DFT results

Compound; Space group; Method; Formation energy [eV per atom]
tetragonal ordered AlAs0.5Sb0.5; I-42d, tetragonal; HSE06 hybrid DFT; -0.44